Computed values

| compound | symmetry | functional | remark | total magnetic moment per atom [Bohr magnetons per atom] |
|---|---|---|---|---|
| NbScSi | P4/nmm | r²SCAN | the magnetic order is undecided | 0.2 |
| Al₂Cr₅C₃ | R3̄m | r²SCAN | - | 0.0 |
| LaPd2ZnAl | P4/nmm | r²SCAN | - | 0.0 |
| Al₄Y₂Sr₆O₁₅ | P2/c | r²SCAN | - | 0.0 |